Computed values

Calculations on 4H-SiC (P63mc) with N on 2.78% of the Si sites (1.3×10²¹ cm⁻³) (periodic array of neutral dopants, site beside 4 C (quasi-cubic), at the undoped r2SCAN lattice, site symmetry m, no spin-orbit coupling) with TASK on r2SCAN geometries (remark: not checked against measurements; another form is close in energy, and other methods may prefer it; the conduction band edge is ill-defined) yield a doping-induced energy shift of the lowest sublevel of the split minority-spin conduction band minimum of -0.571 eV, a spectral weight w of the lowest-lying sublevel of the minority-spin conduction-band edge of 20 %, a minority-spin CB edge shift (doped − undoped), second-lowest split level of -0.014 eV, a minority-spin spectral weight of the second-lowest CBM sublevel of 14 %, a shift on doping of the third-lowest level into which the conduction band edge splits (minority spin) of 0.205 eV and a spectral weight of the third-lowest level into which the conduction band edge splits (minority spin) of 64 %.